Computed values

## SnPbSTe in R3m
LDA results
computed electronic band gap: 0.2 eV

## monoclinic ordered CaI1.25Br0.75 in Cm, monoclinic
PBEsol results
computed electronic band gap: 3.5 eV